First-principles data

* B4P2AsSb [P-4m2], -4.5% uniaxial strain along [001]: HSE calculated minimum direct energy gap 1.205 eV
* barium metatantalate [C2/m]: r²SCAN calculated minimum direct energy gap 4.630 eV [observed: BaTa2O6 (tetragonal, P4/mbm): band gap 3.8 eV]
* In3AlO6 [P-6m2], +1.6% uniaxial strain along [11-20], other dimensions held: r²SCAN calculated minimum direct energy gap 2.087 eV
* Cd4SSeTe2 [P-42m], +2.25% shear strain between [001] and [100]: PBE0 calculated minimum direct energy gap 1.831 eV